Computed values

Crystal & Symmetry & Case & Functional & Remark & Result \\
\hline
gaseous COS & - & name: carbonyl sulfide & ωB97X-D3(BJ) & - & Hirshfeld charge of the carbon atom 0.18 e; Hirshfeld charge of the oxygen atom -0.14 e; Hirshfeld charge of the sulfur atom -0.04 e \\
gaseous InOCl & - & name: chlorooxoindium & r2SCAN-D4//ωB97X-D3(BJ) & not checked against measurements & vertical ionization potential 9.63 eV; ionization energy (adiabatic) 9.41 eV; vertical electron affinity 1.04 eV; EA_adiab 2.17 eV; negative-ion vertical detachment energy 3.13 eV \\
parallel bilayer heterojunction with GaSe beneath ZrSe2 sliding into the AbbA CaB state from the AbbA BcA state & - & stacking listed bottom to top, anions in uppercase, layers strained to a common in-plane lattice constant & optB86b-vdW & not checked against measurements & lattice constant 3.768 Å; change in electrostatic potential difference across the slab (vacuum above minus vacuum below) 116.3 mV; switchable 2D sheet polarization (half the size of the change in dipole per area normal to the plane) 0.515 pC/m \\
amorphous TiO2 with 4.1 OH per nm² & - & reaction O-H* + Ti(NMe2)4 → O-Ti(NMe2)3* + HNMe2 (Ti(NMe2)4 = tetrakis(dimethylamido)titanium) at a full inhibitor layer of butanethiol (bound by BuSH + OH* → C4H9S* + H2O; 2.7 per nm²), 1.46 nm² cell & r2SCAN+rVV10 & not checked against measurements; a surface atom is drawn up, over an unknown barrier; one patch of a glass that a learned potential made; the separated products may be too high & reaction energy between isolated reactants and isolated products -0.70 eV \\
elementary step Co(CH2CHCH)(CO)3* → Co(CO)3* + CH2CHCH* on CoAl(110) with mixed Al/Co termination & - & - & RPBE//rev-vdW-DF2 & the program warned about an electronic state & energy barrier for the surface reaction from the adsorbed initial state 0.04 eV \\
pristine W(110) & - & reaction C6H6N* + H2O → aniline + OH* at a full inhibitor layer of aniline (bound by aniline → C6H6N* + ½ H2; 2.0 per nm²), 1.48 nm² supercell & rev-vdW-DF2//r2SCAN+rVV10 & r2SCAN+rVV10 missed its lab check on layers' densities and losses; a higher saddle may lie on the way; the saddle covers only part of the step; the top comes before the co-reactant splits & transition-state energy relative to the separated reactants -0.11 eV \\
gas-phase reaction BCl3(OMe2) → BCl3 + Me2O & - & - & a collision-limit estimate on ωB97M-V//PBE0-D3(BJ) & not checked against measurements & log10 of the upper-bound first-order rate constant (s⁻¹) in the high-pressure limit at 200 °C 12.3 \\
alpha-quartz SiO2 & P3221 & substitutional magnesium impurity at the silicon site, charge -1, spin 1/2, about C1 symmetry, nucleus: Si with 4 O at 1.60 to 1.62 Å, 3.5 Å from the atom with the most spin & DD-PBE0 on HSE06 geometries & HSE06, which gave the structure, may spread the hole too far & spin density integrated over the atom's Voronoi cell 0.000 electrons \\
H interstitial in amorphous Ga-Zn-O (Ga:Zn = 2:1) & - & 168-atom cell, configuration 7, Fermi energy at the conduction band edge, ½H2 reference & r2SCAN & a learned potential made the glass; the activation energy is too high, to judge by measurements & E_f + E_m (lowest formation energy, long-range migration barrier), q = +1 0.68 eV \\
OH-terminated 4H-SiC(0001) (one OH per surface Si atom) & - & Hf atom (bonded to 4 O, and to 3 O of the surface) of intact adsorbed Hf(OMe)4, surface coverage 1.02 nm⁻² & r2SCAN+rVV10 & an idealized termination & smallest bonded Hf–O distance 1.96 Å; length of the longest hafnium–oxygen bond 2.04 Å; shortest adsorbate–surface Hf–O distance 2.39 Å; Hf-O bond length to surface (max) 2.41 Å; vertical distance above the highest heavy atom of the adsorbate-free surface 1.7 Å \\
gaseous Mo(CO)5(N2) & - & name: pentacarbonyl(dinitrogen)molybdenum & ωB97X-D3(BJ) & - & Hirshfeld charge of the molybdenum atom 0.20 e; min. signed Hirshfeld charge on one CO ligand -0.09 e; most positive Hirshfeld charge on a single CO ligand -0.04 e; Hirshfeld charge on the dinitrogen ligand 0.04 e \\
ZnS & F-43m & Shockley partial of 90° character, Burgers vector 1/6⟨112⟩, line along ⟨110⟩, glide plane (111), core structure: glide set, unreconstructed, dipole array with cores 18 Å apart & dielectric-dependent r2SCAN hybrid on r2SCAN geometries & the same calculation in HSE06 missed its lab check & topmost filled level over both cores, measured from the top of the bulk valence band, at a bulk gap of 3.95 eV 1.76 eV; lowest unoccupied level relative to the bulk VBM (over both cores, bulk band gap 3.95 eV) 3.25 eV \\